Crystal & Space group & Case & Functional & Remark & Result \\
\hline
zinc-blende gallium(III) arsenide & - & pair made of an O substitutional on As and a N substitutional on As, charge +1, atom: O with 3 Ga at 2.01 to 2.02 Å, part of the defect & r²SCAN & - & Bader charge of O (ground state) -1.17 e \\
low quartz (silicon dioxide) & - & pair made of F in an interstitial position and a Ge substitutional on Si, charge -1 & r²SCAN & - & Bader charge of O (mean over 2 atoms 1.9 Å from the defect's centre) -1.46 e; Bader charge of O (one atom 2.0 Å from the defect's centre) -1.48 e; Bader charge of Si (one atom 2.7 Å from the defect's centre) 3.25 e; Bader charge of O (one atom 2.7 Å from the defect's centre) -1.49 e; Bader charge of Si (one atom 2.9 Å from the defect's centre) 3.25 e; Bader charge of O (mean over 3 atoms 3.1 Å from the defect's centre) -1.63 e \\
hydroxylated (0001) surface of hexagonal La2O3 with 10.0 OH groups per nm² & - & surface O atom (bonded to 3 La, and to Si of the adsorbate; 0.1 Å below the adsorbate-free surface's top heavy atom) beside the adsorbed product of the step O-H* + SiMe3(NMe2) → O-SiMe3* + HNMe2, coverage 0.83 per nm² & r2SCAN on r2SCAN+rVV10 geometries & one of several forms of this termination; the surface is metastable, as it has a lower form; the product may have lower forms; a little less sure, as it converged slowly & Bader charge of O (with the core hole, counting its charge) -0.91 e \\
HfZrO4 & Pc & vacancy of Hf next to interstitial H, polar orthorhombic phase, Hf and Zr in alternate (001) planes, charge -1 & r²SCAN & - & Bader charge of O (one atom 1.6 Å from the defect's centre) -1.36 e; Bader charge of O (one atom 1.9 Å from the defect's centre) -0.65 e; Bader charge of O (one atom 2.0 Å from the defect's centre) -1.28 e; Bader charge of O (one atom 2.3 Å from the defect's centre) -1.28 e; Bader charge of O (one atom 2.4 Å from the defect's centre) -0.77 e; Bader charge of O (one atom 2.8 Å from the defect's centre) -1.32 e \\
monoclinic zirconium dioxide & P21/c, No. 14 & pair made of F in an interstitial position and a F substitutional on O, charge 0, on the O site with 3 Zr at 2.05 to 2.16 Å & r²SCAN & - & Bader charge of O (one atom 3.1 Å from the defect's centre) -1.35 e; Bader charge of O (one atom 3.3 Å from the defect's centre, the lower in value of 2 sorts there) -1.34 e; Bader charge of O (one atom 3.3 Å from the defect's centre, the higher in value of 2 sorts there) -1.28 e; Bader charge of Zr (one atom 3.3 Å from the defect's centre) 2.68 e; Bader charge of O (one atom 3.5 Å from the defect's centre) -1.34 e; Bader charge of O (one atom 3.7 Å from the defect's centre) -1.30 e \\
zincite (zinc(II) oxide) & - & pair made of H in an interstitial position and a Mg substitutional on Zn, charge +1 & r²SCAN & - & Bader charge of O (mean over 2 atoms 3.5 Å from the defect's centre) -1.27 e; Bader charge of O (mean over 2 atoms 4.0 Å from the defect's centre) -1.27 e; Bader charge of Zn (mean over 2 atoms 4.2 Å from the defect's centre) 1.27 e; Bader charge of Zn (one atom 4.8 Å from the defect's centre) 1.26 e; Bader charge of O (one atom 5.1 Å from the defect's centre) -1.30 e; Bader charge of Zn (mean over 2 atoms 5.3 Å from the defect's centre) 1.26 e \\
hydroxylated anatase TiO2(001) at a terminal OH coverage of 4.7 nm⁻² & - & surface O atom (bonded to H and Ti, and to Hf of the adsorbate; donating an H bond to O; 0.1 Å below the adsorbate-free surface's top heavy atom) beside the adsorbed product of the step O-H* + HfCl4 → O-HfCl3* + HCl, coverage 0.78 per nm² & r2SCAN on r2SCAN+rVV10 geometries & the real surface's full reconstruction is left out; the product may have lower forms & Bader charge of O (ground state) -1.31 e; Bader charge of O (with the core hole, counting its charge) -0.86 e \\
pristine (001) facet of C54-type TiSi2 & - & O atom (bonded to C, and to Si and Ti of the surface) of intact adsorbed CF3COOH, coverage 0.64 per nm² & r2SCAN on r2SCAN+rVV10 geometries & the thin slab distorts; the surface is metastable, as it has a lower form & Bader charge of O (ground state) -1.35 e; Bader charge of O (with the core hole, counting its charge) -0.83 e; adsorbate's gain of Bader electrons with the core hole (which overstates the charge transfer) 0.42 \\